We ran r2SCAN+U on LiCrVF6 in P-31c and found that its average volume per atom is 10.6 Å³ per atom.

We ran r2SCAN+rVV10 on NbVO4 in Pnc2 and found that its formation energy is -2.86 eV per atom.